formula & system & functional & remark & 0 K thermochemical limit for the reaction [eV] \\
\hline
gas-phase ion-pair formation e⁻ + Ga(NHMe)3 → Ga(NHMe)2⁻ + NHMe⁺ (rearranged) + e⁻ & - & ωB97M-V//ωB97X-D3(BJ) & not checked against measurements & 7.85 \\
gas-phase dissociative electron attachment e⁻ + PH(tBu) → P(tBu) + H⁻ & - & PBE0-D3(BJ)//ωB97X-D3(BJ) & not checked against measurements & 2.56 \\
gas-phase EI fragmentation pathway GeH3(NCO) + e⁻ → GeH2(NCO) + H⁺ + 2e⁻ & - & CCSD(T)//ωB97X-D3(BJ) & not checked against measurements & 17.18 \\
the gas-phase dissociative electron attachment e⁻ + AlBr3(PMe3) → AlBr3⁻ + PMe3 & - & B2GP-PLYP-D3(BJ)//ωB97X-D3(BJ) & not checked against measurements & 0.19 \\
gas-phase dissociative electron attachment e⁻ + HfCl2(OEt) → HfCl(OEt)⁻ + Cl & - & ωB97M-V//ωB97X-D3(BJ) & not checked against measurements & 4.37 \\
gas-phase dissociative ionization e⁻ + SnH3Et → SnH2Et + H⁺ + 2 e⁻ & - & ωB97M-V//ωB97X-D3(BJ) & not checked against measurements & 16.67 \\
gas-phase ion-pair formation e⁻ + Sn(OH)(OiPr) → Sn(OH)⁻ + OiPr⁺ (rearranged) + e⁻ & - & ωB97M-V//ωB97X-D3(BJ) & not checked against measurements & 8.33 \\
gas-phase dissociative electron attachment e⁻ + HMe-amd → CH3NHCNCH3 + CH3⁻ & parent molecule: N,N'-dimethylacetamidine & r²SCAN-D4//ωB97X-D3(BJ) & not checked against measurements & 3.60 \\